{"formula": "ZnTe", "case": "In incorporated on the Zn sublattice, charge +1", "xc": "DFT-PBEsol", "onsite force constant Φii of the indium atom along any direction [eV/Å²]": 7.4}